Calculated properties

The Cl_As defect in zinc-blende BAs was studied in DD-RSH-CAM, where its transition level ε(+2/+1) measured from the VBM equals 0.41 eV, its transition level ε(+2/+1) measured down from the CBM equals 1.38 eV, its transition level ε(+1/0) measured from the VBM equals 0.80 eV and its transition level ε(+1/0) measured down from the CBM equals 0.99 eV.

Within r2SCAN+rVV10, antipolar orthorhombic (Pbca) ZrO2 with Dy on 12.5% of the cation sites and compensating vacancies on 3.12% of the O sites (stress-free, one quasi-random Zr28Dy4O62 cell) (remark: not checked against measurements; a more distorted form of the stress-free polar phase is lower) is found to have an energy referenced to the polar Pca21 structure of -17.7 meV per formula unit.